DD-PBE0 on HSE06 geometries gives the oxygen vacancy paired with a carbon dopant on an oxygen site (V_O–C_O) in m-zirconia (charge +1, spin 1/2, on the O site with 4 Zr at a mean 2.21 Å and the O site with 3 Zr at a mean 2.09 Å, about C1 symmetry, nucleus: Zr with 5 O at 2.05 to 2.18 Å and 1 C at 2.18 Å, 2.18 Å from the atom with the most spin) (remark: this charge is never the stable one) a quadrupolar coupling constant of ⁹¹Zr of -41.7 MHz and a spin-up minus spin-down electron count in the atom's Voronoi cell of 0.026 electrons.